DFT results

With PBEsol, we obtain for hexagonal CdKCO₃F [#187] (at p = 1.5 GPa) a CBM effective mass of 0.41 m₀.
With TASK, we obtain for BaOsGeO6 [P312] (remark: doubtful: the gap is so narrow that the bands may be inverted) a CBM effective mass of 2.60 m₀.